DFT results

## RhF5 adsorbed on Si-terminated MnP-type RhSi(011) (axes b < a < c) precovered with 7.6 F per nm², 1.58 nm² cell
rev-vdW-DF2 results
remark: the surface itself rearranges; the layer rearranges into a higher form than its reference, and a lower one may exist; an adsorbed state may be short-lived; the search may have missed a lower arrangement of the layer
nearest surface Si distance from adsorbate Rh: 2.67 Å
shortest bond between an Rh atom of the adsorbate and an Rh atom of the surface: 2.70 Å
nearest surface Rh distance from adsorbate F: 2.25 Å
nearest surface Si distance from adsorbate F: 1.68 Å
maximum Rh-F bond length within the adsorbate: 2.21 Å